Simulation summary

According to DFT (PBEsol), a Ba<sub>2</sub>SrPd(010) slab (space group Immm) (6.1-Å-thick slab) has an E<sub>surf</sub> of 0.40 J m-2. At the r2SCAN+D3(BJ)-ATM level, a ScInN<sub>2</sub>(11-20) slab (space group P3m1) (7.1-Å-thick slab) (remark: doubtful: it includes the strain energy of another functional's geometry) shows an E<sub>surf</sub> of 1.75 J m-2. According to HSE12s, a Sn<sub>5</sub>GeSe<sub>6</sub>(010) slab (space group C2/m) (12.5-Å-thick slab) (remark: doubtful: it includes the strain energy of another functional's geometry) has an E<sub>surf</sub> of 0.10 J m-2. At the r2SCAN meta-GGA level, a Nb<sub>5</sub>Mo<sub>4</sub>Cu(110) slab (space group P4/mmm) (9.1-Å-thick slab) shows an E<sub>surf</sub> of 2.57 J m-2. According to DFT (PBEsol), a SrMgZnGa<sub>2</sub>(100) slab (space group I-4m2) (8.7-Å-thick slab) has an E<sub>surf</sub> of 0.96 J m-2. According to HSEsol, an Ir<sub>4</sub>Cu(101) slab (space group I4/m) (9.6-Å-thick slab) (remark: doubtful: it includes the strain energy of another functional's geometry) has an E<sub>surf</sub> of 3.31 J m-2. According to r2SCAN meta-GGA, a Zr<sub>4</sub>NiP(101) slab (space group P4/mcc) (4.1-Å-thick slab) has an E<sub>surf</sub> of 1.74 J m-2. At the r2SCAN+D3(BJ) level, the (11-20) surface of Be2Zr (space group P6/mmm) (9.5 Å film) shows an E<sub>surf</sub> of 2.87 J m-2. According to DFT (PBEsol), the (11-20) surface of Ir2Co3Ag (space group P3m1) (8.0 Å film) has an E<sub>surf</sub> of 2.50 J m-2. At the SG4 level, a RhPtPd<sub>2</sub>Ga<sub>2</sub>(110) slab (space group Pmc2<sub>1</sub>) (10.8-Å-thick slab) (remark: doubtful: it includes the strain energy of another functional's geometry) shows an E<sub>surf</sub> of 2.05 J m-2. According to r2SCAN meta-GGA, a SrCuRhSb<sub>2</sub>(100) slab (space group P4/nmm) (6.8-Å-thick slab) has an E<sub>surf</sub> of 0.80 J m-2. At the DFT-LDA level, a gamma-MnO<sub>2</sub>(001) slab (space group C2/m) (10.5-Å-thick slab) (remark: not the ground state; doubtful: it includes the strain energy of another functional's geometry) shows an E<sub>surf</sub> of 1.02 J m-2. At the DFT (PBEsol) level, a Sr<sub>2</sub>IrO<sub>3</sub>(100) slab (space group Immm) (7.3-Å-thick slab) shows an E<sub>surf</sub> of 1.15 J m-2. At the SevenNet-l3i5 (machine-learned potential) level, a VPd<sub>3</sub>(0001) slab (space group P6<sub>3</sub>/mmc) (6.6-Å-thick slab) shows an E<sub>surf</sub> of 1.10 J m-2. According to DFT (PBEsol), the (001) surface of NbWMo2C2 (space group P21) (18.2 Å film) has an E<sub>surf</sub> of 3.55 J m-2. According to PET-OMat-S (machine-learned potential), a Ti<sub>6</sub>WIr<sub>5</sub>(010) slab (space group Cmmm) (19.3-Å-thick slab) has an E<sub>surf</sub> of 1.83 J m-2.